Within r2SCAN+rVV10, a free-standing (001) slab of polar orthorhombic (Pca21) ZrO2 with 6 cation layers (biaxially strained by +1.5%, bare surfaces, polar axis [001], surface polarity assigned as cut) (remark: not checked against measurements; the film left that phase as it relaxed, and what it became depends on the search) is found to have a mean bond length of O bound to 3 cations (at the polarization's negative face) of 2.06 Å and a mean Bader charge of O bound to 3 cations (at the polarization's negative face) of -1.29 e.
an unsupported (112) nanosheet comprising 8 cationic layers of t-HfO2 (P42/nmc) (each surface loses 3 O per 36 Å² cell and gains 2 F per O lost, hkl referred to a 3.6 × 3.6 × 5.2 Å cell) was studied in r2SCAN+rVV10 (remark: not checked against measurements; it may have no barrier to the lower form; only metastable), where its mean bond length of O bound to 3 cations (at the face with the higher vacuum level) equals 2.05 Å and its mean Bader charge of O bound to 3 cations (at the face with the higher vacuum level) equals -1.29 e.